{"compound": "near-interface oxygen vacancy in a-SiO₂/a-InGaZnO₄, structural model 2", "system": "3.2 Å from interface 1 in a-InGaZnO₄, coordinated by 2 Ga and 1 Zn", "method": "hybrid DFT (HSE06)", "remark": "one site in one model; shallow levels aren't counted; a nearby site is lower; a lower state of another sort isn't counted; a lower structure may be missing", "equilibrium trap charge state with E_F at E_v of a-InGaZnO₄ [e]": 2, "stable charge state at the CBM of amorphous InGaZnO₄ [e]": 0.00}
{"compound": "O vacancy with 2 added H atoms near the amorphous Al₂O₃/amorphous InGaZnO₄ interface", "system": "1.2 Å deep in a-Al₂O₃, measured from interface 1", "method": "TASK", "remark": "one site in one model; shallow levels aren't counted; the passivant doesn't stay bonded at the defect; includes a wider rearrangement of the stack; its depth differs with its charge", "equilibrium trap charge state with E_F at E_v of a-InGaZnO₄ [e]": 4, "stable charge state at the CBM of amorphous InGaZnO₄ [e]": 2}